Simulation summary

At the DFT-HSE06 level, Ta_Hf–N_O in monoclinic hafnium(IV) oxide (charge +1, spin 1/2, on the O site with 3 Hf at a mean 2.08 Å, about C1 symmetry, nucleus: O with 3 Hf at 2.05 to 2.13 Å, 2.79 Å from the atom with the most spin) (remark: this charge is never the stable one; the sign means little, as η is near 1) shows a quadrupole coupling eQVzz/h of ¹⁷O of 0.62 MHz and a field-gradient asymmetry η of 0.91.

At the r2SCAN on HSE06 geometries level, Mg on Al's site next to Zn on Al's site in α-Al2O3 (R-3c) (charge 0, spin 1, about C1 symmetry, nucleus: O with 3 Al at 1.86 to 1.95 Å and 1 Zn at 2.07 Å, 2.55 Å from the atom with the most spin) (remark: the sign means little, as η is near 1) shows a quadrupole coupling eQVzz/h of ¹⁷O of -2.65 MHz.